trigonal W3MoSe6Te2 (P3m1, trigonal), selenium-site antimony (site 1 of 6), 1/18 substitution by PBE (remark: doubtful) => cell spin magnetic moment 0.000 μB, highest spin moment of any atom 0.000 μB
tetragonal MgCd2ZnTe4 (I-4, tetragonal), neutral magnesium vacancy, supercell size: 32 atoms by PBE (remark: doubtful) => cell spin magnetic moment 0.468 μB, highest spin moment of any atom 0.031 μB
orthorhombic tantalum pentoxide (Cmmm, orthorhombic), tantalum-site zirconium, doped with 25% zirconium by HSEsol (remark: doubtful) => cell spin magnetic moment 0.999 μB
trigonal Sr2CaO3 (P-3m1, trigonal), oxygen-site nitrogen (next to 3 Ca and 3 Sr), 8.33% N doping, in-plane biaxial strain of -2.4%, (0001) orientation (pseudocubic {111}) by revPBE => cell spin magnetic moment 1 μB, highest spin moment of any atom 0.268 μB
cubic Na4BrCl3 (Pm-3m, cubic), chlorine-site tellurium, 1/12 substitution by SCAN => cell spin magnetic moment 1 μB, highest spin moment of any atom 0.452 μB
MnS (R-3m), Ga substituting for Mn, 1 in 14 by PBEsol => cell spin magnetic moment 4.001 μB, highest spin moment of any atom 4.036 μB
In5P2As3 (Cm), neutral As vacancy (site 2 of 3), 30-atom cell by PBE (remark: doubtful: the moment doesn't fit the electron count, so bands are partly filled on this k-mesh) => cell spin magnetic moment 0.804 μB, highest spin moment of any atom 0.079 μB
monoclinic InGa3O6 (Cm, monoclinic), oxygen-site nitrogen (site 1 of 6), doped with 16.7% nitrogen by PBE => cell spin magnetic moment 1 μB, highest spin moment of any atom 0.295 μB
hexagonal ScAl2N3 (P63mc, hexagonal), nitrogen-site carbon (next to 3 Al and 1 Sc), doped with 4.17% carbon by r²SCAN => cell spin magnetic moment 1 μB
hexagonal WMoS2Te2 (P-6m2, hexagonal), neutral molybdenum antisite on the tellurium site, biaxially strained by -1.6% in the (0001) plane (ordered-cell indices), supercell of 24 atoms by r2SCAN+rVV10 (remark: doubtful: the moment doesn't fit the electron count, so bands are partly filled on this k-mesh) => cell spin magnetic moment 1.692 μB, highest spin moment of any atom 1.040 μB
tetragonal magnesium hydride, neutral hydrogen vacancy, supercell size: 48 atoms by r²SCAN => cell spin magnetic moment 1 μB, highest spin moment of any atom 0.017 μB
cubic lithium hydride (Fm-3m, cubic), lithium-site lead, 1/27 substitution by PBE0 (remark: doubtful) => cell spin magnetic moment 0.250 μB, highest spin moment of any atom 0.013 μB
CdNiTiTe4, neutral cadmium vacancy in a sheet, supercell size: 28 atoms by PBE (remark: doubtful) => cell spin magnetic moment 1.34 μB
cubic Li6VCl8 (Fm-3m, cubic), neutral lithium vacancy, supercell size: 30 atoms by r²SCAN => cell spin magnetic moment 4.999 μB, highest spin moment of any atom 2.286 μB
B5N2P2As (Cm), neutral As vacancy, 40-atom cell by r²SCAN => cell spin magnetic moment 1 μB, highest spin moment of any atom 0.295 μB
2H-molybdenum diselenide, neutral selenium antisite on the molybdenum site, supercell size: 24 atoms by LDA (remark: doubtful) => cell spin magnetic moment 0.428 μB, highest spin moment of any atom 0.095 μB
GaAl4As4Sb (Cm), neutral Al vacancy (site 2 of 4), 30-atom cell by PBEsol+D3 (remark: doubtful) => cell spin magnetic moment 0.274 μB, highest spin moment of any atom 0.032 μB
boron nitride, nitrogen-site oxygen in a sheet, 1/16 substitution by TPSS => cell spin magnetic moment 1 μB, highest spin moment of any atom 0.073 μB
monoclinic In2GaAlN4 (P21, monoclinic), gallium-site iron, 1/4 substitution by r2SCAN+rVV10 => cell spin magnetic moment 5 μB, highest spin moment of any atom 3.571 μB
tetragonal Ba2ZrSnO6 (P4/mmm, tetragonal), tin-site indium, 1/4 substitution by PBEsol (remark: doubtful) => cell spin magnetic moment 0.435 μB, highest spin moment of any atom 0.022 μB
Cu2AlGaO4 (P-3m1), neutral Al vacancy, 32-atom cell by PBEsol => cell spin magnetic moment 3 μB, highest spin moment of any atom 0.236 μB
trigonal In6GaAlN8 (P3m1, trigonal), neutral nitrogen vacancy (site 3 of 4), supercell size: 32 atoms by PBEsol (remark: doubtful) => cell spin magnetic moment 0.448 μB, highest spin moment of any atom 0.021 μB
monoclinic disodium hydrogen phosphate (P21, monoclinic), oxygen-site nitrogen (site 4 of 4), 1/16 substitution by PBEsol => cell spin magnetic moment 1 μB, highest spin moment of any atom 0.464 μB
hexagonal TiSi2C3 (P63mc, hexagonal), carbon-site nitrogen (next to 4 Si), doped with 16.7% nitrogen by r²SCAN (remark: doubtful: the moment doesn't fit the electron count, so bands are partly filled on this k-mesh) => cell spin magnetic moment 0.712 μB, highest spin moment of any atom 0.302 μB
tetragonal HfSnSi2O8 (I-4m2, tetragonal), silicon-site indium (site 1 of 2), doped with 12.5% indium by PBEsol (remark: doubtful: the moment doesn't fit the electron count, so bands are partly filled on this k-mesh) => cell spin magnetic moment 0.867 μB, highest spin moment of any atom 0.050 μB
monoclinic NaLiC2 (C2, monoclinic), neutral hydrogen interstitial, supercell size: 24 atoms by rev-vdW-DF2 => cell spin magnetic moment 1 μB, highest spin moment of any atom 0.298 μB
In3GaSe3S (P3m1), neutral Ga vacancy, 32-atom cell by PBEsol+D3(BJ) (remark: doubtful: the moment doesn't fit the electron count, so bands are partly filled on this k-mesh) => cell spin magnetic moment 0.555 μB, highest spin moment of any atom 0.071 μB
tetragonal YSc2In2N5 (I4mm, tetragonal), scandium-site titanium (site 2 of 2), doped with 25% titanium by r²SCAN (remark: doubtful: the moment doesn't fit the electron count, so bands are partly filled on this k-mesh) => cell spin magnetic moment 0.621 μB, highest spin moment of any atom 0.469 μB
cubic cerium dialuminide (Fd-3m, cubic), aluminum-site tin, 1/16 substitution by PBEsol (remark: doubtful) => cell spin magnetic moment 6.043 μB
Ga3PAs2 (P3m1), neutral As vacancy (site 1 of 4), 36-atom cell by MS2 (remark: doubtful: the moment doesn't fit the electron count, so bands are partly filled on this k-mesh) => cell spin magnetic moment 0.500 μB, highest spin moment of any atom 0.046 μB
rhombohedral TiSiC2 (R3m, rhombohedral), carbon-site nitrogen (next to 1 Si and 3 Ti), doped with 6.25% nitrogen by PBE (remark: doubtful) => cell spin magnetic moment 0.424 μB, highest spin moment of any atom 0.051 μB
calcite-type gallium borate, boron-site beryllium, 1/8 substitution by PBEsol => cell spin magnetic moment 1 μB, highest spin moment of any atom 0.127 μB